{"compound": "monoclinic BaSr₂Y₂Cu₂PtO₁₀", "space_group": "Cm", "system": "start: r²SCAN", "method": "DFT (r2SCAN)", "band gap of the r2SCAN starting point for G0W0 [eV]": 1.44}
{"compound": "double perovskite barium nickel tungstate", "system": "start: r²SCAN", "method": "DFT (r2SCAN)", "band gap of the r2SCAN starting point for G0W0 [eV]": 3.02}
{"compound": "orthorhombic CrOF", "space_group": "Pmmn", "system": "start: r²SCAN", "method": "DFT (r2SCAN)", "band gap of the r2SCAN starting point for G0W0 [eV]": 2.07}
{"compound": "rhombohedral AlVO₃", "space_group": "R3̄", "system": "start: r²SCAN", "method": "DFT (r2SCAN)", "band gap of the r2SCAN starting point for G0W0 [eV]": 0.70}